Simulation summary

Crystal & Case & Method & Remark & out-of-plane zero-field polarization of the structure at the film center, relative to cubic fluorite [μC/cm2] & Electric displacement field (D) at the film midplane [μC/cm2] & Strain normal to the interface at the film's mid-thickness, taking bulk with the same in-plane lattice as zero [%] & Average out-of-plane polar cation–anion displacement in the bulk [angstrom] \\
\hline
orthorhombic (Pca2_1) ZrO₂(001) ferroelectric capacitor with Ti-terminated TiN(111) electrodes at zero bias & 8 cation planes thick, rock-salt TiN strained to fit the film, abrupt single-domain model, polarization counted from cubic fluorite, with 1/2 F added for each outermost cation at its top interface, polarized toward the top interface & r2SCAN+rVV10 & not checked against measurements & 52.9 & 52.8 & -0.1 & 0.29 \\